HSEsol gives an atomically thin sheet of InSbSe2Te a calculated band gap of 1.06 eV.